Computed values

*CH₂NH → *CHNH + *H over Pt(111); harmonic transition-state theory on rev-vdW-DF2 (remark: this method missed its lab check on barriers); log10 k_fwd (s⁻¹) at 200 °C: 7.6; log10 k_fwd (s⁻¹) at 300 °C: 8.6; log10 k_fwd (s⁻¹) at 400 °C: 9.4; base-10 logarithm of the per-site reverse rate constant in s⁻¹ at 300 °C and unit coverages: 4.9; log10 of the probability of reaction per surface impingement from the gas at 300 °C: 0.0
CHCHCCHCH(a) → CHCHC(a) + C₂H₂(a) on the molybdenum (110) surface; rev-vdW-DF2 (remark: not checked against measurements); reaction energy with each species adsorbed separately: -0.74 eV
m-phase HfO₂ (P21/c) with a zirconium content of 75% of all cations, zero pressure, one Zr₂₄Hf₈O₆₄ SQS; DFT (r2SCAN); mean static dielectric constant at fixed strain: 19.5; minimum principal value of the static relative permittivity tensor at fixed strain: 16.0; intermediate principal clamped static permittivity ε^S: 20.3; highest principal static k value at fixed strain: 22.1
gaseous FeF2(CO)⁺, cation of: carbonyldifluoroiron; ωB97M-V//ωB97X-D3(BJ); multiplicity of the electronic ground state: 6
SiF2 adsorbed on Co/Si-terminated CoSi2(110); rev-vdW-DF2; adsorption-induced change in zero-point energy: 0.06 eV; net atoms-in-molecules (AIM) charge of the adsorbate: 0.08 e; ΔΦ upon adsorption (1 adsorbate per 1.21 nm²): 0.28 eV; largest harmonic frequency of the adsorbed species: 857 cm^-1
SiPh(OMe)3 adsorbed on amorphous HfO2 with 6.7 OH per nm², intact molecule, surface coverage 0.42 nm^-2; ωB97M-V//r2SCAN+rVV10 (remark: not checked against measurements; one small patch, and a learned potential made the glass); adsorption energy E_ads (negative = exothermic): -1.72 eV
CH₃NC(CH₃)NCH* + O* → CH₃NC(CH₃)NC* + OH* on Cu(111); rev-vdW-DF2; length of the breaking C-H bond in the transition state: 1.34 Å; H-O bond length in the transition state (forming bond): 1.26 Å; magnitude of the imaginary vibrational wavenumber at the saddle point, slab kept rigid: 1378 cm^-1; Bader charge on the adsorbate in the transition state (net): -0.98 e; change in forward activation energy on including zero-point energy: -0.15 eV
one Pd atom on free-standing monolayer 1T-PtSe2 with two Se vacancies, one in each face and as close as they can be; HSE06+rVV10 on r2SCAN+rVV10 geometries (remark: not checked against measurements; leaving the opening costs more); through-sheet diffusion barrier from where the atom lands: 1.99 eV
amorphous In-Ga-Zn oxide (In:Ga:Zn = 1:1:2), O atom (of a hydroxyl; neighbours Zn at 1.93 Å (which has 4 O), Zn at 2.05 Å (5 O), Zn at 2.06 Å (4 O); H at 0.984 Å; 0.98 Å from the defect) at interstitial H (charge +1; as a hydroxyl; nearest metals Zn at 2.3 Å, Zn at 2.6 Å, Zn at 2.6 Å, In at 2.7 Å and In at 2.8 Å); HSE06 ΔSCF on r2SCAN geometries (remark: a learned potential made the glass; without the cell's charged background, about 0.2 eV higher per unit of positive charge); O 1s XPS binding energy shift vs. the mean over O atoms in the defect-free film: 1.28 eV
Si–O bond cleavage in the silicon oxynitride cluster model Si(OSiH₃)₂(NH₂)-OSiH₃ by HF together with H₃O⁺ in aqueous solution, 3 additional explicit water molecules, 1 M preassociated etchant, associative pathway; PBE0-D3(BJ)/SMD//B3LYP-D4 (remark: this method missed its lab check); Gibbs free energy of the reactant complex relative to the separated reactants at 25 °C: -8.2 kJ/mol; G_rel of the 1st TS (Si–F formation with 2-fold H transfer, 25 °C, separated reactants as reference): 7.9 kJ/mol; free-energy difference at 25 °C (first intermediate, an adduct, minus separated reactants): -36.1 kJ/mol; Gibbs free energy of TS2 (Si–O bond formation) relative to the separated reactants at 25 °C: 6.9 kJ/mol; ΔG of the second intermediate vs. separated reactants (adduct, 25 °C): -4.7 kJ/mol; ΔG(INT3, adduct) vs. separated reactants at 25 °C: -11.0 kJ/mol
SiGe (F-43m) with Sb replacing 3.7% of the Ge atoms (8.7×10²⁰ cm⁻³), atomically ordered alloy, neutral dopants on a regular lattice, r2SCAN cell of the dopant-free crystal, SOC off; DFT (r2SCAN) (remark: the same calculation in HSE06 missed its lab check); calculated shift in band-gap energy when the undoped host is given as many electrons, balanced by a uniform positive background charge: -0.010 eV; Drude effective mass of the pure host with as many conduction electrons on a homogeneous positive background: 0.376 m0; intraband plasma frequency of the pure host at equal electron doping with a homogeneous neutralizing background: 1.78 eV
orthorhombic (Pca2_1) HfO₂(001) ferroelectric capacitor with Re(0001) electrodes at zero bias, 8 cation planes thick, hcp Re strained to fit the film, abrupt single-domain model, polarization counted from cubic fluorite, at the interface that the polarization points toward; r2SCAN+rVV10 (remark: not checked against measurements; the electrode is strained by up to 5.3%); interfacial O–Re contact density (O in the film, Re in the electrode): 7.6 per nm²; min. contact length (film O to electrode Re): 2.17 Å; average O(film)–Re(electrode) contact distance: 2.18 Å; interfacial Hf–Re contact density (Hf in the film, Re in the electrode): 30.6 per nm²; min. contact length (film Hf to electrode Re): 2.86 Å; average Hf(film)–Re(electrode) contact distance: 3.20 Å
reaction SiH₂F₂(g) → SiHF₂(g) + H(g); r2SCAN-D4//ωB97X-D3(BJ) (remark: not checked against measurements); dissociation energy at 0 K: 3.87 eV
c-Si, Sn_{Si}-V_{Si} pair, charge -1, spin 1/2, about C2h symmetry, nucleus: Si with 3 Si at 2.34 to 2.40 Å and 1 Sn at 2.81 Å, 3.8 Å from the atom with the most spin, mean of 2 alike; r2SCAN on HSE06 geometries (remark: sensitive to the k-mesh; rough, as it's sensitive to the k-mesh; the isotropic part lacks core polarization); Fermi-contact hyperfine coupling a for silicon-29: 66.9 MHz; axial component b of the ²⁹Si hyperfine tensor (A∥ = a + 2b): 5.21 MHz
pristine monoclinic ZrO₂(1̄11), C atom (in C3H9Si; bonded to 3 H and Si; one of 3 alike) of the adsorbed product of the step SiMe3(NMe2) → SiMe3* + NMe2*, θ = 0.75 nm⁻²; r2SCAN on r2SCAN+rVV10 geometries (remark: the product may have lower forms); ground-state Bader charge of C: -0.78 e; net Bader charge of the core-ionized carbon atom, core-hole charge included: -1.42 e; Bader electrons gained by the adsorbate upon core-hole creation (overestimates the charge transfer): 0.13; spread of the C 1s initial-state shifts across like atoms (highest minus lowest): 0.11 eV
zinc-blende GaAs, V_{As}-Hᵢ pair, charge -1, spin 1/2, about C1 symmetry, nucleus: Ga with 3 As at 2.49 to 2.67 Å, 1 Ga at 2.73 Å and 1 H at 2.77 Å, 3.62 Å from the atom with the most spin; hybrid DFT (HSE06) (remark: this charge is never the stable one; rough, as it's sensitive to the k-mesh; the isotropic part lacks core polarization); principal value of A(⁶⁹Ga) closest to zero: 285 MHz; ⁶⁹Ga A-tensor eigenvalue of intermediate magnitude: 292 MHz; gallium-69 hyperfine parameter along the principal axis of strongest coupling: 306 MHz
pristine Ru(0001), tetrakis(tert-butoxo)hafnium adsorbed on a full inhibitor layer of 3-hexyne (bound by hexyne → C6H9* + ½ H2; 3.2 per nm²), supercell area of 1.57 nm²; optB88-vdW//r2SCAN+rVV10 (remark: not checked against measurements); molecular ΔE_ads (negative for binding): -1.30 eV
pristine W(110), reaction CoCp2 → C10H9Co* + H* (by C-H scission; CoCp2 = bis(cyclopentadienyl)cobalt), 1.13 nm² surface unit cell, gas-phase pressure of 10 Pa; transition-state theory on r2SCAN+rVV10 (remark: this method missed its lab check on sticking probabilities); log10 of the fraction of impinging molecules that react at 250 °C: 0.0
short-circuited Pt(110)/wurtzite AlN(0001)/Pt(110) capacitor, film thickness 8 cation planes, face-centered cubic platinum strained in-plane to match the film, atomically sharp interfaces, single-domain state; PBEsol with a finer k-mesh on r2SCAN+rVV10 geometries (remark: the same calculation in HSE06 missed its lab check; an electrode reconstructed); EC − EF at the interface that the polarisation points away from: 3.02 eV; n-type Schottky barrier with polarisation pointing towards the interface: 2.90 eV; hole Schottky barrier height with polarization pointing away from the interface: 1.19 eV; p-type SBH (polarization into the interface): 1.32 eV
amorphous Ir65P35, melt-quenched; r2SCAN on PBEsol geometries (remark: a learned potential made the glass); total DOS per atom at the Fermi energy: 0.53 states/(eV atom)
amorphous InGaZnO₄ with a low mass density of 5.24 g cm⁻³, O atom (bonded to 2 In and 2 Zn; 2.71 Å from the defect) at an O vacancy (charge 0; the missing O was bonded to 1 In, 1 Ga and 1 Zn; nearest metals Ga at 1.5 Å, Zn at 1.7 Å, In at 2.3 Å, Zn at 3.0 Å and Zn at 3.2 Å); DFT (r2SCAN) (remark: not checked against measurements; a learned potential made the glass; the structure isn't a minimum in HSE06; with the core hole its sign may differ); O 1s BE shift (initial state only) vs. mean O BE of the defect-free film: -0.03 eV; initial-state contribution to the O 1s binding energy shift, referenced to the same atom with no defect present: 0.17 eV
wurtzite GaN [P6₃mc], S_{N}, most favourable atomic arrangement for each defect charge; hybrid DFT (HSE06) (remark: not checked against measurements); ΔEf (q = +1, EF = E_VBM) at a hydrostatic volume change ΔV/V0 = -1.5%: 240 meV; ΔEf (q = +1, EF = E_VBM) at a hydrostatic volume change ΔV/V0 = +1.5%: -233 meV; change in defect formation energy at -2% biaxial strain in the (001) plane for charge state +1, with the Fermi level at the VBM: 548 meV; change in defect formation energy at +2% biaxial strain in the (001) plane for charge state +1, with the Fermi level at the VBM: -380 meV; formation energy change ΔE_form at the VBM for defect charge +1 (uniaxial stress ∥ [100], -1% strain): 128 meV; formation energy change ΔE_form at the VBM for defect charge +1 (uniaxial stress ∥ [100], +1% strain): -54 meV
a shorted capacitor of polar (Pca21) Hf0.5Zr0.5O2 (001) between Co-ended CoSi2(001) electrodes, 8 cation planes thick, ordered alloy, fluorite-type CoSi2 strained to fit the film, abrupt single-domain model, polarization counted from cubic fluorite, polarized from bottom to top, with one O vacancy in the outermost layer at the bottom interface, one per 53 Å², neutral cell, planes counted from the interface that the polarization points away from; r2SCAN+rVV10 (remark: not checked against measurements; the electrode is strained by up to 5.1%); cation–anion polar displacement along the film normal in cation plane 2: 0.36 Å; cation–anion polar displacement along the film normal in cation plane 3: 0.36 Å; cation–anion polar displacement along the film normal in cation plane 4: 0.37 Å; cation–anion polar displacement along the film normal in cation plane 5: 0.37 Å; cation–anion polar displacement along the film normal in cation plane 6: 0.38 Å; cation–anion polar displacement along the film normal in cation plane 7: 0.40 Å
wurtzite-structure Al₀.₇₅Sc₀.₂₅N with 6.25% anion-site occupancy by oxygen and 2.08% charge-compensating metal-site vacancies, (0001) growth plane, -1% biaxial strain, disorder represented by a single quasi-random Al₃₅Sc₁₂N₄₅O₃ supercell; DFT (PBEsol) (remark: the same calculation in r2SCAN+rVV10 missed its lab check); basal-plane high-frequency permittivity ε∞,11, 3 ∥ c: 5.04; ε∞ parallel to c: 5.24
the gas-phase dissociative electron attachment e⁻ + CFClI2 → CClI2⁻ + F; CCSD(T)//ωB97X-D3(BJ) (remark: not checked against measurements); reaction threshold energy from thermochemistry at 0 K: 1.92 eV
Ga vacancy with added 3 H near the interface of amorphous SiO2 on amorphous InGaZnO4 (model 2), distance from interface 1 into the amorphous InGaZnO₄: 2.4 Å; HISS (remark: one site in one model; a metastable level in HSE06; includes a wider rearrangement of the stack; an unsure charge correction; the same calculation in HSE06 missed its lab check); (+4/+3) charge transition level above the a-InGaZnO₄ VBM: 1.57 eV; (+3/+2) charge transition level above the a-InGaZnO₄ VBM: 1.51 eV
gas-phase reaction ZnF2 + NH3 → ZnF(NH2) + HF; ωB97M-V//PBE0-D3(BJ) in PySCF (remark: not checked against measurements; the saddle lies below the separated products; the reactants first form a complex; the barrier from the reactants' complex may be much higher); single-step enthalpy of the transition state relative to separated reactants at 298 K: -14.6 kJ/mol
the reaction Ir(acac)3* + O* → Ir(CH3C(O)CC(CH3)O)(acac)2* + OH* on Ir(211), acac: acetylacetonate; rev-vdW-DF2 (remark: this method puts whole depositions too far uphill); reaction energy with each species adsorbed separately: -1.33 eV
a-InZnO (In:Zn = 1:2), In atom (bonded to 6 O; 3.23 Å from the defect) at interstitial H (charge -1; as H on metal; nearest metals Zn at 1.7 Å, Zn at 1.7 Å, Zn at 1.8 Å, Zn at 2.8 Å and In at 3.2 Å); DFT (r2SCAN) (remark: not checked against measurements; a learned potential made the glass; it may ionize in a larger cell; usually not the lowest form at this charge; without the cell's charged background, about 0.2 eV higher per unit of positive charge; with the core hole its sign may differ); In 1s BE shift (initial state only) vs. mean In BE of the defect-free film: -0.19 eV; initial-state contribution to the In 1s binding energy shift, referenced to the same atom with no defect present: -0.06 eV
an isolated pair of neutral H and V atoms, lowest electronic state found, relative to the separate atoms; scalar-relativistic LDA (remark: not checked against measurements); interaction energy at a separation of 0.25 Å: 379.3 eV; interaction energy at a separation of 0.3 Å: 257.7 eV; interaction energy at a separation of 0.35 Å: 178.7 eV; interaction energy at a separation of 0.4 Å: 126.1 eV; interaction energy at a separation of 0.45 Å: 90.51 eV; interaction energy at a separation of 0.5 Å: 66.08 eV
reaction SiH2OCH(CH2N(CH3)2)(CH3)* → dmap* + SiH2* on Ni/Si-terminated NiSi(010) (axes b < a < c), dmap: 1-dimethylamino-2-propoxide; harmonic transition-state theory on r2SCAN+rVV10//rev-vdW-DF2 (remark: the same calculation in rev-vdW-DF2 missed its lab check on barriers); log10 k_fwd (s⁻¹) at 200 °C: 12.3; log10 k_fwd (s⁻¹) at 300 °C: 12.4; log10 k_fwd (s⁻¹) at 400 °C: 12.4; base-10 logarithm of the per-site reverse rate constant in s⁻¹ at 300 °C and unit coverages: 4.5
pre-reaction complex for Ru(C₆H₆) + Si(OH)₄ → RuH(OSi(OH)₃)(C₆H₆) in the gas phase, triplet; second reactant: a molecular model of a silanol, in a model with no Si-H; surface modeled: silica; ωB97M-V//ωB97X-D3(BJ) (ωB97X-V for some structures) (remark: not checked against measurements); relative enthalpy at 298 K (vs. separated reactants): -69.6 kJ/mol